Simulation summary

Ti4Ni2Al5 (P2/m) by MACE-MPA-0 (machine-learned potential) (remark: doubtful: it relaxed to a cell whose proportions differ from the given one's by over 8%) => elastic-constant Debye temperature TD 469.7 K
orthorhombic ZnCs2Cl3F2 (Amm2, no. 38) by SevenNet-l3i5 (machine-learned potential) => elastic-constant Debye temperature TD 142.3 K
rhombohedral InCdPSe (R3m, no. 160) by PBEsol => elastic-constant Debye temperature TD 235.0 K
Pd3Te4 (C2/m) by r²SCAN => elastic-constant Debye temperature TD 201.8 K
monoclinic Mg3SSe2 (Cc, no. 9) by PBEsol => elastic-constant Debye temperature TD 269.1 K
orthorhombic K4Cs2IBr5 (Cmmm, no. 65) by HSE06 => elastic-constant Debye temperature TD 133.7 K
orthorhombic PdRhLa2Ge4 (Amm2, no. 38) by PBEsol => elastic-constant Debye temperature TD 286.2 K
La3Pt3InSn2 (Amm2) by r²SCAN => elastic-constant Debye temperature TD 241.7 K
Mg2Y3Au3In (Amm2) by PBEsol => elastic-constant Debye temperature TD 236.7 K
orthorhombic Al2GeO5 (Cmcm, no. 63) by MACE-MPA-0+D3(BJ) (machine-learned potential) => elastic-constant Debye temperature TD 746.0 K
cubic Nb3TaAg4O12 (Im-3m, no. 229) by SevenNet-l3i5 (machine-learned potential) => elastic-constant Debye temperature TD 471.3 K
monoclinic Ta3Zr2Si4 (P2_1/c, no. 14) by MACE-MPA-0 (machine-learned potential) => elastic-constant Debye temperature TD 451.8 K
monoclinic GaAg2Sr2 (C2/c, no. 15) by PBEsol => elastic-constant Debye temperature TD 187.3 K
orthorhombic Zn2NiPt6 (Fmmm, no. 69) by r²SCAN => elastic-constant Debye temperature TD 288.5 K
Zr6NbBi (Amm2) by PET-OMat-S (machine-learned potential) => elastic-constant Debye temperature TD 187.3 K
rhombohedral AgNa4I5 (R-3m, no. 166) by PBEsol => elastic-constant Debye temperature TD 153.8 K
Ag2TlInS4 (I-4) by WC => elastic-constant Debye temperature TD 181.6 K
monoclinic SnAgFrCl2F4 (C2, no. 5) by r²SCAN => elastic-constant Debye temperature TD 130.3 K
tetragonal Ni4Pt4PdCo4 (I4/m, no. 87) by PET-OMat-S (machine-learned potential) => elastic-constant Debye temperature TD 350.9 K
monoclinic SnHgLi2S3Te (Cm, no. 8) by PBEsol => elastic-constant Debye temperature TD 199.8 K
monoclinic Cd2MgSTe2 (Cm, no. 8) by PBEsol => elastic-constant Debye temperature TD 183.8 K
monoclinic Pd6Ca2Sb (C2/m, no. 12) by PBEsol => elastic-constant Debye temperature TD 256.1 K
LiCa5Zn5Sn (Imm2) by PBEsol => elastic-constant Debye temperature TD 259.1 K
cubic InAl3N4 (Pm-3m, no. 221) by SevenNet-0 (machine-learned potential) => elastic-constant Debye temperature TD 664.2 K
orthorhombic MgAu2Pd3 (Cmmm, no. 65) by PET-OMat-S (machine-learned potential) => elastic-constant Debye temperature TD 207.7 K
hexagonal Pb3Sn5Ru (P-62m, no. 189) by PBEsol => elastic-constant Debye temperature TD 129.2 K
monoclinic Al3GaAs2Sb2 (Cm, no. 8) by PET-OMat-S (machine-learned potential) => elastic-constant Debye temperature TD 308.7 K
orthorhombic AgRaLiAs2 (F222, no. 22) by PBEsol => elastic-constant Debye temperature TD 254.4 K
tetragonal In3Ti (I4/mmm, no. 139) by PBEsol => elastic-constant Debye temperature TD 295.4 K
orthorhombic Zr4N3O (Cmmm, no. 65) by SevenNet-0 (machine-learned potential) => elastic-constant Debye temperature TD 475.5 K
SiGe2 (C2221) by GFN1-xTB (tight binding) => elastic-constant Debye temperature TD 349.9 K
tetragonal CuRh (I4_1/amd, no. 141) by PBEsol => elastic-constant Debye temperature TD 391.3 K